We ran r2SCAN+rVV10 on Cs3CeY3Se8 (R-3m) and found that its E(VB) − E(VB−1) is 0.00 eV.
When BaPt4Si4 (I4/m) is calculated with DFT-r2SCAN, the real part of the dielectric function at 633 nm is 13 and the imaginary relative permittivity (2nk) at 633 nm is 11.
When NiRuPt2 (I4/mmm) is calculated with DFT-r2SCAN, the calculated Eg (with SOC) is 0.00 eV.
When Ca7Rh20B14 (Fmmm) is calculated with DFT-r2SCAN, the K0 is 196 GPa.
We ran DFT-r2SCAN on YMg3Au4 (P4/mmm) and found that its cell volume per atom is 19 A^3/atom.
When CdSb6S8I4 (P-1) is calculated with r2SCAN+rVV10 shifted to the HSE06 gap, the calculated absorption threshold measured from the band-gap energy is 0.32 eV, the direct absorption onset at α = 10 μm⁻¹ is 2.74 eV, the optical absorption coefficient for vertical transitions at a wavelength of 589 nm is 0.00 per μm and the ideal solar cell efficiency for a 0.5 μm thick absorber with direct absorption only is 12.0 %.
We ran DFT-r2SCAN on Sc4PdPt3 (P4/mmm) and found that its modulus of elasticity in shear is 44.4 GPa, its elastic modulus (E) is 121 GPa, its Poisson's ratio (μ) is 0.36, its mass per unit volume is 10.2 g cm⁻³, its K is 144 GPa and its universal anisotropy index A^U is 0.19.
When Li3ScNp2Se6 (C2/m) is calculated with DFT-r2SCAN, the electron effective mass m* is 0.42 m_0.
When Pd6Bi2Te (Immm) is calculated with DFT-r2SCAN, the formation enthalpy is -0.2 eV/atom.
When YCuP2 (P4/nmm) is calculated with DFT-r2SCAN, the volume-normalized absorption cross section of a small nanosphere in water (400–700 nm) is 16 μm²/μm³ and the volume-normalized absorption cross section of a small nanosphere in water (700–1350 nm) is 6.7 μm²/μm³.
When UPt2Si2 (P4/nmm) is calculated with DFT-r2SCAN, the N_6d(EF) of U in states/(eV·U atom) is 0.46, the N_5f(EF) of U in states/(eV·U atom) is 0.85, the N_5d(EF) of Pt in states/(eV·Pt atom) is 0.23 and the N_3p(EF) of Si in states/(eV·Si atom) is 0.21.
We ran DFT-r2SCAN on WPdPt6 (P4/mmm) and found that its density of electronic states at εF is 0.75 per eV per atom.
When Ba8PtIn2 (C2/m) is calculated with DFT-r2SCAN, the cell volume per atom is 52 A^3/atom.
When Lu2Si2O7 (C2/m) is calculated with DFT-r2SCAN, the E(VB) − E(VB−1) is 0.09 eV.
We ran DFT-r2SCAN on BaNiGe3 (Cmcm) and found that its spectral width of the indefinite-permittivity range is 0.00 eV and its avg. Im ε_inter for λ from 800 to 2500 nm is 37.
We ran r2SCAN+U+rVV10 on MnGe3Br8 (R-3m) and found that its modulus of elasticity in shear is 10.2 GPa, its elastic modulus (E) is 26.2 GPa, its Poisson's ratio (μ) is 0.28, its mass per unit volume is 4.39 g cm⁻³, its K is 18.5 GPa and its universal anisotropy index A^U is 1.4.
When Zr2NiGa2 (C2/m) is calculated with DFT-r2SCAN, the per-atom electron population of the occupied Zr(4d) states is 3.0, the barycentre of the filled part of the Zr 4d band referenced to the Fermi energy is -1.79 eV, the per-atom electron population of the occupied Ni(3d) states is 8.8, the barycentre of the filled part of the Ni 3d band referenced to the Fermi energy is -2.07 eV, the per-atom electron population of the occupied Ga(4s) states is 1.1 and the barycentre of the filled part of the Ga 4s band referenced to the Fermi energy is -6.74 eV.
We ran r2SCAN+U+rVV10 on NiPd2I6 (C2/m) and found that its cell volume per atom is 32 A^3/atom.
We ran r2SCAN+rVV10 on LaYTe2 (R-3m) and found that its calculated bandgap is 0.0 eV.
We ran DFT-r2SCAN on Pd2AgSe (Cmcm) and found that its modulus of elasticity in shear is 20.6 GPa, its elastic modulus (E) is 58.4 GPa, its Poisson's ratio (μ) is 0.42, its mass per unit volume is 9.63 g cm⁻³, its K is 121 GPa and its universal anisotropy index A^U is 3.7.
When GeAs2Te4 (Pnma) is calculated with r2SCAN+rVV10, the K0 is 26 GPa.
When Ho3CrB7 (Cmcm) is calculated with DFT-r2SCAN, the unscreened Drude plasma energy is 2.01 eV, the minimum unscreened plasma energy over polarizations is 0.83 eV, the lowest plasmon excitation energy is 18.83 eV, the total solar absorptance of an opaque surface is 56 %, the luminous transmittance of a 10 nm thick film is 31 % and the spectral width of the indefinite-permittivity range is 0.00 eV.
When MgMn4S6 (P-1) is calculated with DFT-r2SCAN, the Bader volume averaged over Mg sites is 5.3 Å^3, the Bader volume averaged over Mn sites is 10.8 Å^3 and the Bader volume averaged over S sites is 24.8 Å^3.
When Th6RuTe2 (P-62m) is calculated with r2SCAN+rVV10, the cell volume per atom is 28 A^3/atom.
When Mg3ZrPt4 (Pmma) is calculated with DFT-r2SCAN, the interband ε2 at 0.5 eV is 46, the interband ε2 at 0.75 eV is 56, the interband ε2 at 1 eV is 54, the interband ε2 at 1.25 eV is 37, the interband ε2 at 1.5 eV is 27 and the interband ε2 at 2 eV is 20.
We ran DFT-r2SCAN on Pd3Al (P4/mbm) and found that its modulus of elasticity in shear is 62.7 GPa, its elastic modulus (E) is 168 GPa, its Poisson's ratio (μ) is 0.34, its mass per unit volume is 9.86 g cm⁻³, its K is 174 GPa and its universal anisotropy index A^U is 0.49.
We ran r2SCAN+rVV10 shifted to the HSE06 gap on Tm2GeAt2 (P-3m1) and found that its n∞ is 3.28, its ε_inf is 10.7, its optical constant n at 589 nm is 3.04, its birefringence in the long-wavelength limit is 0.627, its optical birefringence at 589 nm is 0.248 and its direct absorption onset at α = 1 μm⁻¹ is 1.09 eV.
When CaAg2Ga3 (C2/m) is calculated with DFT-r2SCAN, the product of resistivity and electron mean free path along the least favourable axis is 21.9 ×10⁻¹⁶ Ω m².
When Hf8In (I4/mmm) is calculated with DFT-r2SCAN, the closest Hf–Hf contact distance is 3.09 Å and the Hf–In nearest-neighbor distance is 3.16 Å.
When Tl2SiSe2S (C2/m) is calculated with DFT-HSE06, the calculated direct gap Eg^dir is 2.21 eV, the calculated Eg (with SOC) is 2.02 eV and the calculated Eg^dir (with SOC) is 2.04 eV.
We ran DFT-r2SCAN on SrNi2Si2 (Fddd) and found that its electric field gradient Vzz at Sr is -2.98 ×10²¹ V/m², its (Vxx − Vyy)/Vzz at the Sr site is 0.98, its unsigned quadrupole coupling constant (QCC) of Sr is 22.0 MHz, its highest nuclear quadrupole resonance frequency of strontium is 3.36 MHz, its electric field gradient Vzz at Ni is 0.77 ×10²¹ V/m² and its (Vxx − Vyy)/Vzz at the Ni site is 0.21.
When MgFeF4 (C2/c) is calculated with r2SCAN+U, the mean Bader charge on magnesium atoms is 1.80 e, the mean Bader charge on iron atoms is 1.62 e and the mean Bader charge on fluorine atoms is -0.85 e.